With r2SCAN + spin-orbit coupling, we obtain for the V-Mo-Pd compound V5Mo4Pd (#123) an orbital moments (spins along c, Pd) of 0.006 μB and an orbital moments (spins along a, Pd) of 0.001 μB.